Computed values

r2SCAN predicts that Ba₂CaPt₇B₂ (space group R3̄m) has an imaginary part of the interband dielectric function at 3 eV of 11 and an imaginary part of the interband dielectric function at 5 eV of 6.7.
r2SCAN+rVV10 predicts that Tl3SbS3 (space group R3m) has an average Bader volume per Tl atom of 29.2 Å3, an average Bader volume per Sb atom of 23.7 Å3 and an average Bader volume per S atom of 27.4 Å3.
r2SCAN+rVV10 predicts that UO2(C2O4)·3H2O (space group P21/c) has an average Bader volume per U atom of 14.9 Å3, an average Bader volume per H atom of 1.8 Å3, an average Bader volume per C atom of 4.4 Å3 and an average Bader volume per O atom of 17.5 Å3.
r2SCAN gives MgCuAu6 (space group P4/mmm) a real part ε_1 of the complex permittivity for 633 nm light of -11 and an imaginary permittivity ε″ at 633 nm of 3.9.
r2SCAN+rVV10 predicts that Y2PdTe (space group Cmcm) has a L* value of 64, a color coordinate a* of 3, a colour coordinate b* of -1 and a CIELAB chroma of 4.
HSE06 predicts that Sc₃CrO₆ (space group R3̄) has a maximum absolute local magnetic moment on Cr (atomic-sphere integration) of 2.48 μ_B.
r2SCAN gives LaRuAl (space group Pnma) a lanthanum electric field gradient (V_zz) of -5.30 ×10²¹ V/m², an asymmetry parameter of the electric field gradient at La of 0.98, a La NQCC (absolute value) of 26.4 MHz, a highest nuclear quadrupole resonance frequency of lanthanum of 5.07 MHz, a ruthenium electric field gradient (V_zz) of -7.86 ×10²¹ V/m² and an asymmetry parameter of the electric field gradient at Ru of 0.10.
r2SCAN+rVV10 shifted to the HSE06 gap gives CsCeS3 (space group C2/m) a long-wavelength limit of the optical refractive index n_∞ of 2.54, an optical dielectric constant of 6.43, a refractive index at 589 nm of 2.26, a long-wavelength birefringence of 0.311, an optical anisotropy Δn (589 nm) of 0.947 and an optical absorption edge at 1 μm⁻¹ (direct transitions only) of 1.43 eV.
r2SCAN+rVV10 gives C₁₄H₂₀CoN₁₀O₈ (space group P1̄) an elastic tensor component C24 of -3.8 GPa, an elastic tensor component C25 of 2.3 GPa, an elastic tensor component C26 of 0.4 GPa, an elastic tensor component C34 of -10.6 GPa, an elastic tensor component C35 of 5.8 GPa and an elastic tensor component C36 of -1.6 GPa.
r2SCAN gives Sr₈MgPt₂ (space group C2/m) an average Bader volume per Sr atom of 29.9 Å3, an average Bader volume per Mg atom of 75.6 Å3 and an average Bader volume per Pt atom of 57.5 Å3.
r2SCAN gives Mg₃Pd₂In₂ (space group R3̄m) a ħω_p of 6.28 eV, an rms electron group velocity at E_F of 10.6 ×10⁵ m/s, a λ × ρ_0 of 13.8 ×10⁻¹⁶ Ω m², a minimum plasma frequency of 3.54 eV, a largest principal plasma frequency of 7.27 eV and a product of bulk resistivity and mean free path (ρ_0λ) along the optimal axis of 10.6 ×10⁻¹⁶ Ω m².
r2SCAN gives SrAuTeO6 (space group C2) an elastic tensor component C46 of -10.2 GPa.